Q: What does r²SCAN+rVV10 give for hexafluoroacetylacetone (enol) adsorbed on Si(111), with one H on each top Si atom (coverage 0.87 per nm², intact) (remark: not checked against measurements; at best metastable, as a reacted form is lower in r2SCAN+rVV10)?
A: The ΔE_ads (negative means binding) is -0.38 eV.

Q: What does ωB97M-V//r²SCAN+rVV10 give for HfF4 adsorbed on α-cristobalite SiO2(101) with 2.4 –OSi(CH3)3 and 2.4 –OH per nm² (adsorbed as the whole molecule, 0.61 per square nanometre) (remark: not checked against measurements; distant slab atoms move, so it may depend on the cell's size; one of several forms of this termination)?
A: The ΔE_ads (negative means binding) is -1.22 eV.

Q: What does ωB97M-V//r²SCAN+rVV10 give for amorphous Al2O3 with 7.2 F per nm², with adsorbed BF3 (adsorbed as the whole molecule, 0.90 per square nanometre) (remark: not checked against measurements; one small patch, and a learned potential made the glass; the surface is metastable, as it has a lower form; a bond of the surface opens)?
A: The ΔE_ads (negative means binding) is -1.41 eV.

Task: estimate the HSE06-D3//r²SCAN+rVV10 result for WCl5 adsorbate on hydroxylated monoclinic HfO2(-111) with surface densities of 2.3 nm⁻² terminal OH, 2.3 nm⁻² bridging OH and 2.3 nm⁻² H2O (adsorbed as the whole molecule, 0.76 per square nanometre) (remark: not checked against measurements; a bond of the surface opens).
Answer: ΔE_ads (negative means binding) -3.59 eV

Q: What does RPBE//rev-vdW-DF2 give for SiH4 on Mo(110) with 5.3 preadsorbed Cl atoms per nm² (1.12 nm² surface supercell) (remark: the same calculation in rev-vdW-DF2 missed its lab check on clean surfaces; the layer rearranges into a higher form than its reference, and a lower one may exist; it may split as it lands)?
A: The binding energy to the surface (negative if bound) is -0.83 eV.

Task: estimate the r²SCAN+rVV10 result for Sn(NMe2)4 adsorbed on Ru(0001), with a quarter layer of O in hcp hollows (2×2) (adsorbed as the whole molecule, 0.99 per square nanometre) (remark: not checked against measurements; at best metastable, as a reacted form is lower in r2SCAN+rVV10; a bond of the surface opens).
Answer: ΔE_ads (negative means binding) -3.18 eV